| Compound | Space group | System | Theory | Atomic volume [Å³ per atom] |
|---|---|---|---|---|
| PbCdS2O6 | Pm | -0.75% biaxial strain in the (001) plane | PET-OMAD-S (machine-learned potential) | 13 |